{"formula": "C + Ti system (two neutral atoms in free space)", "case": "for the lowest-energy unrestricted determinant found", "xc": "scalar-relativistic LDA", "remark": "unlike r2SCAN's", "number of spin-up minus spin-down electrons with the atoms 0.4 Å apart": 2, "number of spin-up minus spin-down electrons with the atoms 0.45 Å apart": 2, "number of spin-up minus spin-down electrons with the atoms 0.5 Å apart": 2, "number of spin-up minus spin-down electrons with the atoms 0.9 Å apart": 0.00}
{"formula": "Xe + Os system (two neutral atoms in free space)", "case": "for the lowest-energy unrestricted determinant found", "xc": "scalar-relativistic r²SCAN", "remark": "spin-contaminated, so the true ground state's may differ", "number of spin-up minus spin-down electrons with the atoms 2.2 Å apart": 0.00}
{"formula": "Se + Y system (two neutral atoms in free space)", "case": "for the lowest-energy unrestricted determinant found", "xc": "scalar-relativistic CCSD(T)", "remark": "less sure, as one determinant describes the pair poorly; unlike r2SCAN's", "number of spin-up minus spin-down electrons with the atoms 1.3 Å apart": 1}
{"formula": "Be + Zn system (two neutral atoms in free space)", "case": "for the lowest-energy unrestricted determinant found", "xc": "scalar-relativistic r²SCAN", "number of spin-up minus spin-down electrons with the atoms 0.35 Å apart": 2, "number of spin-up minus spin-down electrons with the atoms 0.4 Å apart": 2, "number of spin-up minus spin-down electrons with the atoms 0.45 Å apart": 2, "number of spin-up minus spin-down electrons with the atoms 0.5 Å apart": 2, "number of spin-up minus spin-down electrons with the atoms 0.6 Å apart": 2, "number of spin-up minus spin-down electrons with the atoms 0.7 Å apart": 2}
{"formula": "an isolated pair of neutral S and Ba atoms", "case": "lowest electronic state found, spin-unrestricted", "xc": "scalar-relativistic r²SCAN", "number of spin-up minus spin-down electrons with the atoms 0.25 Å apart": 4, "number of spin-up minus spin-down electrons with the atoms 0.35 Å apart": 0.00, "number of spin-up minus spin-down electrons with the atoms 0.4 Å apart": 0.00, "number of spin-up minus spin-down electrons with the atoms 0.45 Å apart": 0.00, "number of spin-up minus spin-down electrons with the atoms 0.5 Å apart": 2, "number of spin-up minus spin-down electrons with the atoms 0.6 Å apart": 2}
{"formula": "B + Br system (two neutral atoms in free space)", "case": "for the lowest-energy unrestricted determinant found", "xc": "scalar-relativistic r²SCAN", "number of spin-up minus spin-down electrons with the atoms 0.4 Å apart": 2, "number of spin-up minus spin-down electrons with the atoms 0.45 Å apart": 2, "number of spin-up minus spin-down electrons with the atoms 0.5 Å apart": 2, "number of spin-up minus spin-down electrons with the atoms 0.6 Å apart": 2, "number of spin-up minus spin-down electrons with the atoms 0.7 Å apart": 2, "number of spin-up minus spin-down electrons with the atoms 0.8 Å apart": 0.00}
{"formula": "Be + Na system (two neutral atoms in free space)", "case": "for the lowest-energy unrestricted determinant found", "xc": "scalar-relativistic ωB97M-V", "remark": "unlike r2SCAN's", "number of spin-up minus spin-down electrons with the atoms 0.125 Å apart": 1, "number of spin-up minus spin-down electrons with the atoms 0.15 Å apart": 1}
{"formula": "an isolated pair of neutral Ti and Re atoms", "case": "lowest electronic state found, spin-unrestricted", "xc": "scalar-relativistic r²SCAN", "number of spin-up minus spin-down electrons with the atoms 0.7 Å apart": 1, "number of spin-up minus spin-down electrons with the atoms 0.8 Å apart": 1, "number of spin-up minus spin-down electrons with the atoms 0.9 Å apart": 1, "number of spin-up minus spin-down electrons with the atoms 1 Å apart": 1, "number of spin-up minus spin-down electrons with the atoms 1.1 Å apart": 1, "number of spin-up minus spin-down electrons with the atoms 1.2 Å apart": 1}
{"formula": "isolated system of two neutral silicon atoms", "case": "for the lowest-energy unrestricted determinant found", "xc": "scalar-relativistic CCSD(T)", "remark": "unlike r2SCAN's", "number of spin-up minus spin-down electrons with the atoms 0.125 Å apart": 2, "number of spin-up minus spin-down electrons with the atoms 1.8 Å apart": 0.00}
{"formula": "Ba + Lu system (two neutral atoms in free space)", "case": "for the lowest-energy unrestricted determinant found", "xc": "scalar-relativistic ωB97M-V", "remark": "unlike r2SCAN's", "number of spin-up minus spin-down electrons with the atoms 0.5 Å apart": 3, "number of spin-up minus spin-down electrons with the atoms 1.4 Å apart": 3, "number of spin-up minus spin-down electrons with the atoms 1.5 Å apart": 3, "number of spin-up minus spin-down electrons with the atoms 2 Å apart": 1}
{"formula": "Sc + La system (two neutral atoms in free space)", "case": "for the lowest-energy unrestricted determinant found", "xc": "scalar-relativistic r²SCAN", "remark": "spin-contaminated, so the true ground state's may differ", "number of spin-up minus spin-down electrons with the atoms 0.3 Å apart": 0.00}
{"formula": "isolated system of two neutral molybdenum atoms", "case": "for the lowest-energy unrestricted determinant found", "xc": "scalar-relativistic r²SCAN", "number of spin-up minus spin-down electrons with the atoms 0.9 Å apart": 0.00, "number of spin-up minus spin-down electrons with the atoms 1 Å apart": 0.00}